orthorhombic Co3Fe2Ni (Cmmm) | r2SCAN | average volume per atom 11.2 Å³ per atom
La2ScMg5 (I4/mmm) | r2SCAN | bandwidth of hyperbolic dispersion 0.00 eV | avg. Im ε_inter for λ from 800 to 2500 nm 42